Computed values

F adatom on Al-terminated Al3Ta(110) at an F precoverage of 8.6 nm⁻² (1.4 nm² cell) was studied in rev-vdW-DF2 (remark: this method missed its lab check on clean surfaces; the surface itself rearranges), where its E_ads (negative if bound) equals -5.65 eV and its adsorption energy penalty vs. the clean surface (positive = weaker binding) equals -0.07 eV. Within ωB97M-V//r2SCAN+rVV10, N2H4 adsorbed on hydroxylated monoclinic HfO2(-111), with 2.3 terminal OH, 2.3 bridging OH and 2.3 H2O per nm² (coverage 0.76 per nm², intact) (remark: not checked against measurements) is found to have an adsorption energy E_ads (negative = exothermic) of -1.49 eV. SiH3Cl(ads) on Mo3Si(110) (Si-term., 3.0 CO/nm² preadsorbed) (1.35 nm² cell) was studied in r2SCAN+rVV10//rev-vdW-DF2 (remark: the same calculation in rev-vdW-DF2 missed its lab check on clean surfaces), where its E_ads (negative if bound) equals -1.64 eV and its adsorption energy penalty vs. the clean surface (positive = weaker binding) equals 0.05 eV. SiCl4 adsorbed on Si-terminated NbSi2(10-12) precovered with 6.5 Br per nm² (1.53 nm² cell) was studied in optB88-vdW//rev-vdW-DF2 (remark: the same calculation in rev-vdW-DF2 missed its lab check on clean surfaces; the surface itself rearranges), where its E_ads (negative if bound) equals -0.49 eV and its adsorption energy penalty vs. the clean surface (positive = weaker binding) equals 0.03 eV. PtCl2(CO)2/PtSi(011) (b < a < c setting, Si-terminated) with 2.5 H/nm² preadsorbed (1.58 nm² cell) was studied in optB88-vdW//rev-vdW-DF2 (remark: the same calculation in rev-vdW-DF2 missed its lab check on clean surfaces; a pose with a barely broken bond is lower; an adsorbed state may be short-lived; it may split as it lands), where its E_ads (negative if bound) equals -1.94 eV. Within r2SCAN+rVV10, O2 adsorbed on the clean m-WO3(001) surface (coverage 0.92 per nm², intact) (remark: not checked against measurements) is found to have an adsorption energy E_ads (negative = exothermic) of -0.29 eV. N2H4 adsorbed on Ru(10-15) precovered with p-cymene at 0.6 molecules per nm² (1.69 nm² cell, cymene: p-cymene) was studied in RPBE//rev-vdW-DF2 (remark: the same calculation in rev-vdW-DF2 missed its lab check on clean surfaces; the search may have missed a lower arrangement of the layer), where its E_ads (negative if bound) equals -0.95 eV. Within optB88-vdW//rev-vdW-DF2, SiCl4 adsorbed on Si-terminated IrSi(011) (axes b < a < c) precovered with 5.1 F per nm² (1.57 nm² cell) (remark: the same calculation in rev-vdW-DF2 missed its lab check on clean surfaces) is found to have an E_ads (negative if bound) of -0.63 eV and an adsorption energy penalty vs. the clean surface (positive = weaker binding) of -0.08 eV. Within r2SCAN+rVV10//rev-vdW-DF2, Al(C2H5)I2 adsorbed on Al/Cu-terminated η2-CuAl(001) (axes b < c < a) (remark: the same calculation in rev-vdW-DF2 missed its lab check) is found to have an E_ads (negative if bound) of -2.43 eV and an E_f (vs. Al(s), CH4(g), HI(g), H2(g)) of -2.90 eV. CuI(ads) on θ-CuAl2(001) (Al-term., 19.2 H/nm² preadsorbed) (1.46 nm² cell) was studied in optB88-vdW//rev-vdW-DF2 (remark: the same calculation in rev-vdW-DF2 missed its lab check on clean surfaces), where its E_ads (negative if bound) equals -3.27 eV and its adsorption energy penalty vs. the clean surface (positive = weaker binding) equals -0.09 eV. Within rev-vdW-DF2//r2SCAN+rVV10, SF6 on rutile SnO2(110) with a fluorinated surface of 4.7 terminal and 4.7 bridging F per nm² (coverage 0.78 per nm², intact) (remark: not checked against measurements; depends on the slab's thickness) is found to have an adsorption energy E_ads (negative = exothermic) of -0.19 eV. Within RPBE-D3//r2SCAN+rVV10, SiMe3(NMe2) adsorbed on hydroxylated monoclinic ZrO2(001), with 7.5 bridging OH per nm² (coverage 0.93 per nm², intact) (remark: not checked against measurements) is found to have an adsorption energy E_ads (negative = exothermic) of -0.91 eV. Within r2SCAN+rVV10//rev-vdW-DF2, CH3 adsorbed on the N(CH3)2-precovered (4.3 nm⁻²), Al/Sc-terminated Al3Sc(111) surface (1.16 nm² cell) (remark: the same calculation in rev-vdW-DF2 missed its lab check on clean surfaces) is found to have an E_ads (negative if bound) of -1.62 eV and an adsorption energy penalty vs. the clean surface (positive = weaker binding) of 0.45 eV. Within rev-vdW-DF2//r2SCAN+rVV10, NH2 adsorbed on β-Si3N4(10-10) with 4.5 NH2 and 4.5 NH per nm² (coverage 0.76 per nm², intact) (remark: not checked against measurements) is found to have an adsorption energy E_ads (negative = exothermic) of -0.39 eV. SiH3N(CH3)2(ads) on CoSi2(111) (Si-term., 6.3 CH2CHCH2/nm² preadsorbed) (1.12 nm² cell) was studied in rev-vdW-DF2 (remark: this method missed its lab check on clean surfaces; the surface itself rearranges; the search may have missed a lower arrangement of the layer), where its E_ads (negative if bound) equals -0.40 eV. Within RPBE//rev-vdW-DF2, RuF4/RuAl(110) with mixed Al/Ru termination (remark: the same calculation in rev-vdW-DF2 missed its lab check; some starts fell apart, so it may be short-lived) is found to have an E_ads (negative if bound) of -3.62 eV and a formation energy referenced to solid Ru and gas-phase HF and H2 of -0.05 eV. an atomic N adsorbate on Ge(111) capped with one H per top Ge atom (coverage 0.80 per nm²) was studied in ωB97M-V//r2SCAN+rVV10 (remark: not checked against measurements; at best metastable, as a reacted form is lower in r2SCAN+rVV10; a bond of the surface opens), where its adsorption energy E_ads (negative = exothermic) equals -2.34 eV and its adsorption energy with respect to 1/2 N2(g) equals 2.66 eV. Within RPBE//rev-vdW-DF2, SiH3N(CH3)2 adsorbed on the Ni/Si-terminated (111) surface of NiSi precovered with Ni at 7.8 nm⁻² (1.16 nm² cell) (remark: the same calculation in rev-vdW-DF2 missed its lab check on clean surfaces; an adsorbed state may be short-lived; it may split as it lands) is found to have an E_ads (negative if bound) of -1.16 eV. Within RPBE-D3//r2SCAN+rVV10, α-cristobalite SiO2(101) with 4.9 Si-H per nm² and adsorbed PH3 (coverage 0.61 per nm², intact) (remark: not checked against measurements) is found to have an adsorption energy E_ads (negative = exothermic) of -0.19 eV. Within r2SCAN+rVV10, C2H5OH on the adsorbate-free GaSb(110) surface (coverage 0.63 per nm², intact) (remark: this method missed its lab check) is found to have an adsorption energy E_ads (negative = exothermic) of -0.98 eV. SiH3Cl on the Si-terminated RhSi(011) surface (MnP type, axes b < a < c) with a precoverage of 8.8 Cl per nm² (1.58 nm² cell) was studied in r2SCAN+rVV10//rev-vdW-DF2 (remark: the same calculation in rev-vdW-DF2 missed its lab check on clean surfaces), where its E_ads (negative if bound) equals -0.31 eV. ZnEt2 adsorbed on zinc-blende ZnS(110), with one H2S for each top Zn, a third of them split into SH and H (coverage 0.82 per nm², intact) was studied in rev-vdW-DF2//r2SCAN+rVV10 (remark: not checked against measurements), where its adsorption energy E_ads (negative = exothermic) equals -0.58 eV. Ni(CO)4 adsorbed on Al-terminated NiAl(100) was studied in r2SCAN+rVV10//rev-vdW-DF2 (remark: the same calculation in rev-vdW-DF2 missed its lab check; some starts fell apart, so it may be short-lived), where its E_ads (negative if bound) equals -2.44 eV and its E_f (vs. Ni(s), CH4(g), H2O(g), H2(g)) equals 6.88 eV. HCOOH on CH2CHCH2-precovered Ir(211) (1.8 CH2CHCH2/nm²) (1.09 nm² cell) was studied in rev-vdW-DF2 (remark: this method missed its lab check on clean surfaces), where its E_ads (negative if bound) equals -1.10 eV and its adsorption energy penalty vs. the clean surface (positive = weaker binding) equals 0.02 eV. Within HSE06-D3//r2SCAN+rVV10, Si2H6/GaN(0001) with OH and H2O on the top-layer Ga atoms in a 3:1 ratio (coverage 0.95 per nm², intact) (remark: not checked against measurements; the slab has an unscreened polarization field; the surface is metastable, as it has a lower form) is found to have an adsorption energy E_ads (negative = exothermic) of -0.38 eV. Within RPBE-D3//r2SCAN+rVV10, aniline adsorbed on graphite(0001) (coverage 0.77 per nm², intact) is found to have an adsorption energy E_ads (negative = exothermic) of -0.55 eV. pyridine adsorbed on the pristine NiO(100) facet (coverage 0.73 per nm², intact) was studied in r2SCAN+rVV10 (remark: not checked against measurements; no Hubbard U), where its adsorption energy E_ads (negative = exothermic) equals -1.26 eV. Within RPBE//rev-vdW-DF2, CH3CHCH2 adsorbed on the AlCl-precovered (6.6 nm⁻²), Al/Co-terminated CoAl(110) surface (0.91 nm² cell) (remark: the same calculation in rev-vdW-DF2 missed its lab check on clean surfaces) is found to have an E_ads (negative if bound) of 1.00 eV and an adsorption energy penalty vs. the clean surface (positive = weaker binding) of 1.44 eV. Within vdW-DF2, aniline adsorbed on bare Ni(100) (coverage 1.04 per nm², intact) (remark: the same calculation in r2SCAN+rVV10 missed its lab check) is found to have an adsorption energy E_ads (negative = exothermic) of -0.96 eV. C2H4 on the bare (111) surface of bixbyite Y2O3 (coverage 0.52 per nm², intact) was studied in r2SCAN+rVV10, where its adsorption energy E_ads (negative = exothermic) equals -0.62 eV. SiH2Cl2 on unpassivated TiC(100) (coverage 0.82 per nm², intact) was studied in rev-vdW-DF2 (remark: the same calculation in r2SCAN+rVV10 missed its lab check; at best metastable, as a reacted form is lower in r2SCAN+rVV10), where its adsorption energy E_ads (negative = exothermic) equals -1.29 eV. Ru(EtCp)2 adsorbed on chlorinated rutile TiO2(110), with 2.6 terminal Cl and 2.6 bridging Cl per nm² (coverage 0.87 per nm², intact) was studied in HSE06-D3//r2SCAN+rVV10 (remark: not checked against measurements; its spin isn't that in which it was relaxed; the program warned about an electronic state; the gap nearly closes, so it's sensitive to the cell and method; depends on the slab's thickness), where its adsorption energy E_ads (negative = exothermic) equals -1.19 eV.